Computed values

ωB97M-V/SMD//B3LYP-D4 gives the first transition structure in the reaction where HF cleaves the Si–N bond of Si(NH₂)₃–NHSi(NH₂)₃ (a molecular model of silicon nitride) in water (3 further explicit waters, etchant at 1 mol/L, associative path; at this point: Si-F forms) a WBI(Si–N_leaving) of 0.79, an intrinsic atomic orbital (IAO) charge on the Si center of 1.75 e, an intrinsic atomic orbital (IAO) charge of the departing nitrogen of -1.18 e and a Wiberg bond order (WBO) of the forming silicon–fluorine bond of 0.18.
RPBE//rev-vdW-DF2 predicts that the reaction Ru(CH3CH(CH2)CH3)Cl(CO)3* → RuCl(CO)3* + CH3CH(CH2)CH3* on Al-terminated RuAl(100) (remark: this method puts whole depositions too far uphill) has a reaction energy with each species adsorbed separately of -0.75 eV.
LC-ωPBE-D3(BJ)/SMD//B3LYP-D4 gives the attack of aqueous OH⁻ on the SiGe cluster model SiH₂(OH)-Si(SiH₃)(GeH₃)₂ with cleavage of the Si–Si bond (direct reaction in 1 M etchant without forming an adduct, 3 extra explicit solvent waters) (remark: this method missed its lab check) a Gibbs energy change ΔG for forming the prereaction complex from the separated reactants at 25 °C of -8.0 kJ mol⁻¹, a free-energy barrier from the infinitely separated reactants to the first TS at 25 °C (Si–O bond formation, Si–Si bond rupture and H transfer) of 67.3 kJ mol⁻¹, a G(intermediate) − G(separated reactants) at 25 °C (bond broken, new group on the center) of -10.7 kJ mol⁻¹, a relative free energy of the second transition structure (H transfer) at 25 °C, with the sum of the isolated reactants set to zero of 1.7 kJ mol⁻¹ and a relative Gibbs energy of the post-reaction complex (25 °C, separated reactants as zero) of -79.3 kJ mol⁻¹.
HSE06-D3//r2SCAN+rVV10 predicts that atomic H adsorbed on bare GaAs(110) (coverage 0.74 per nm²) (remark: the same calculation in r2SCAN+rVV10 missed its lab check) has an adsorption energy E_ads (negative = exothermic) of -1.56 eV and an Ead referenced to 0.5 H₂ of 0.71 eV.